DFT results

[PBEsol] bare (0001) surface of α-Al₂O₃, band of the antisymmetric Al-O stretch of O bonded to three Al and Mo (the higher in wavenumber of 2 such; one mode per cell) at the reacting site after the step MoF6 → MoF5* + F*, 1.4 nm² cell (remark: such values missed their lab check in r2SCAN+rVV10; the product may have lower forms): vibrational frequency in the harmonic approximation = 761 cm^-1